Calculated properties

## Sc3Cu2Ga9 [Immm]
r²SCAN results
heat of formation: -0.45 eV/atom

## CaO3Ti [R-3, no. 148], (10-11) face, 4.4 Å film
GGA-PBEsol results
computed minimum direct band gap: 3.641 eV
observed: bulk CaO3Ti (orthorhombic perovskite, Pnma): smallest direct gap = 3.5 eV (Gamma-Gamma, approximate)